Q: What does DFT (r2SCAN) give for hexagonal CaPd2Au3 (space group P6/mmm, #191)?
A: The single-crystal elastic constant C11 is 176 GPa, the single-crystal elastic constant C12 is 93.0 GPa, the single-crystal elastic constant C13 is 82.5 GPa, the single-crystal elastic constant C33 is 226 GPa and the single-crystal elastic constant C44 is 40.9 GPa.

Q: What does DFT (r2SCAN) give for CaSn5 (space group P6/mmm)?
A: The density of states at the Fermi level is 0.44 per eV per atom.